Simulation summary

When Cd2Ge3O8 (C2/m) (-1.2% uniaxial strain along [100]) is calculated with GGA-PBEsol, the electron effective mass m* is 0.24 m0.